Simulation summary

| compound | case | method | remark | result |
|---|---|---|---|---|
| HNEtMe adsorbed on hydroxylated monoclinic ZrO2(-111), with 4.5 bridging OH per nm² | coverage 0.75 per nm², intact | r²SCAN+rVV10 | not checked against measurements | ΔE_ads (negative means binding) -1.36 eV |
| tricarbonyl(1,3-cyclohexadiene)ruthenium adsorbed on bare Ru(0001) | coverage 0.99 per nm², intact | rev-vdW-DF2 | the same calculation in r2SCAN+rVV10 missed its lab check; at best metastable, as a reacted form is lower in r2SCAN+rVV10 | ΔE_ads (negative means binding) -3.69 eV |
| O2 on clean amorphous InGaZnO4 | coverage 0.86 per nm², intact | r²SCAN+rVV10 | not checked against measurements; one small patch, and a learned potential made the glass | ΔE_ads (negative means binding) -0.30 eV |
| HMe-amd adsorbed on Si-terminated IrSi(011) (axes b < a < c) | HMe-amd: N,N'-dimethylacetamidine | RPBE//rev-vdW-DF2 | the same calculation in rev-vdW-DF2 missed its lab check | binding energy to the surface (negative if bound) -1.15 eV; formation energy taking CH4(g), NH3(g) and H2(g) as reference states 4.17 eV |
| acetic acid molecule adsorbed on the bare (110) surface of NiAl | coverage 1.08 per nm², intact | rev-vdW-DF2 | the same calculation in r2SCAN+rVV10 missed its lab check; at best metastable, as a reacted form is lower in r2SCAN+rVV10 | ΔE_ads (negative means binding) -0.85 eV |
| hexafluoroacetylacetone (enol) adsorbed on bare θ-TaN(0001), ending in Ta | coverage 1.12 per nm², intact | r²SCAN+rVV10 | this method missed its lab check; the surface is metastable, as it has a lower form; at best metastable, as a reacted form is lower in r2SCAN+rVV10 | ΔE_ads (negative means binding) -4.94 eV |
| hydroxylated monoclinic HfO2(-111) (2.3 terminal OH and 2.3 bridging OH per nm²) with adsorbed CH2 | coverage 0.76 per nm², intact | rev-vdW-DF2//r²SCAN+rVV10 | not checked against measurements; at best metastable, as a reacted form is lower in r2SCAN+rVV10; a bond of the surface opens | ΔE_ads (negative means binding) -2.81 eV |
| HCl adsorbed on β-Si3N4(0001) with 6.0 Si-H and 6.0 NH per nm² | coverage 0.67 per nm², intact | RPA+rSE@PBEsol//r²SCAN+rVV10 | not checked against measurements | ΔE_ads (negative means binding) -0.27 eV |
| MoCl5 adsorbed on bare Mo(110) | coverage 0.89 per nm², intact | r²SCAN+rVV10 | this method missed its lab check; at best metastable, as a reacted form is lower in r2SCAN+rVV10 | ΔE_ads (negative means binding) -6.78 eV |
| EtI adsorbed on TiN(111), with a full layer of O in the places of the next N, and H on one O in three | coverage 1.08 per nm², intact | rev-vdW-DF2 | not checked against measurements; an idealized termination | ΔE_ads (negative means binding) -0.52 eV |
| SO2 adsorbed on silanol-terminated α-quartz SiO2(0001), 9.7 geminal Si–OH nm⁻² | coverage 0.70 per nm², intact | r²SCAN+rVV10 | this method missed its lab check | ΔE_ads (negative means binding) -0.37 eV |
| AlCl3 adsorbed on bare tetragonal W2N(001), of the β-Mo2N type | coverage 0.68 per nm², intact | r²SCAN+rVV10 | this method missed its lab check; counts from the monomer, though the vapour can be largely dimers; the surface is metastable, as it has a lower form; at best metastable, as a reacted form is lower in r2SCAN+rVV10 | ΔE_ads (negative means binding) -3.77 eV |
| MoO2Cl2 on θ = 0.5 ML O (threefold hollows, 2×1) on W(110) | coverage 0.88 per nm², intact | vdW-DF2 | not checked against measurements; partly dissociated, with a bond stretched by over 18%; at best metastable, as a reacted form is lower in r2SCAN+rVV10 | ΔE_ads (negative means binding) -1.48 eV |
| NH3 precursor or reactant on an unpassivated α-MoO3(010) surface | coverage 0.77 per nm², intact | r²SCAN+rVV10 | - | ΔE_ads (negative means binding) -0.38 eV |
| adsorbed HCN on Cu(111) | - | r²SCAN+rVV10//rev-vdW-DF2 | the same calculation in rev-vdW-DF2 missed its lab check | binding energy to the surface (negative if bound) -0.53 eV; formation energy taking CH4(g), NH3(g) and H2(g) as reference states 3.06 eV |
| SiH2 on Si(100)-(2×1) with each dimer atom capped by a single Cl | coverage 0.85 per nm², intact | rev-vdW-DF2//r²SCAN+rVV10 | not checked against measurements; at best metastable, as a reacted form is lower in r2SCAN+rVV10 | ΔE_ads (negative means binding) -0.91 eV |